With r²SCAN, we obtain for Hf4C2O in C2/m, #12 a volume of 13.9 Å³ per atom. With r²SCAN, we obtain for GaSrNaTeO6 in I-4, #82 a formation energy of -1.99 eV per atom. Calculations on P on S's site in TlNdS2 in R-3m with r2SCAN+rVV10, against HSE06's band edges (remark: 4f levels left out) yield a dopant acceptor level above the valence-band top of 0.04 eV and a defect's deepest level, from the nearer band edge of 0.04 eV. With HSE, we obtain for ThBi2O4S in P2/m, #10 a calculated band gap of 1.51 eV.